Simulation summary

formula & symmetry & case & method & result \\
\hline
Sb2Se2Te & - & sheet, +1.5% biaxial strain in its plane & PET-OMAD-S (machine-learned potential) & wavenumber of the lowest-lying optical phonon at the Brillouin zone centre (negative if imaginary) 45.43 cm⁻¹ \\
HfMoPt8 & P-1 & +1.2% uniaxial strain along [001] & vdW-DF & calculated bandgap energy 0.00 eV \\
GaAlO3 & R3 & - & PBE & average volume per atom 9.8 Å3/atom \\
GeSi$_{2}$C$_{3}$ & P6$_{3}$mc & -1.6% (11$\bar{2}$0) biaxial strain & HSEsol & calculated direct band gap 4.176 eV \\
ZnTe & F-43m & +1.6% uniaxial strain along [001] & PET-OMAD-S (machine-learned potential) & energy difference ΔE with respect to the unstrained lattice 1.010 meV per atom; uniaxial stress (tension positive) 0.708 GPa \\
LiHTaNbO$_{6}$ & R3 & - & MACE-MPA-0 (machine-learned potential) & formation energy per atom -2.36 eV per atom \\
Pb$_{2}$MgO$_{3}$ & - & two-dimensional structure & PBE0@PBE & E$_{vac}$ − E$_{VBM}$ 5.79 eV \\
ordered PbSe$_{0.5}$Te$_{0.5}$ & P4mm & -0.5% uniaxial strain parallel to [001] & MACE-MPA-0 (machine-learned potential) & energy difference ΔE with respect to the unstrained lattice 0.155 meV per atom; uniaxial stress (tension positive) -0.297 GPa \\